At the PBEsol level, Fe (elemental iron) (Im-3m) (-1.6% biaxial strain in the (001) plane) shows a density of electronic states g(E) within roughly 0.2 eV on either side of the Fermi level of 0.931 states/eV per atom, a mean magnitude of the group velocity on the Fermi surface of 4.386 10⁵ m/s, a spin polarization ratio near the Fermi energy of 38.77 % and a largest local magnetic moment (spin contribution) of 2.052 μB. Measurements on unstrained Fe (Im-3m) find an ordered moment of 2.18 μB (for Fe, spin moment, 3d plus 4s, neutron diffraction).